DFT results

At the GLLB-SC level, LiNbO3-type ZnGeO3 (space group #161) ((10-10)-plane biaxial strain: +2%, cell clamped out of plane) shows an electron band mass of 0.23 m0.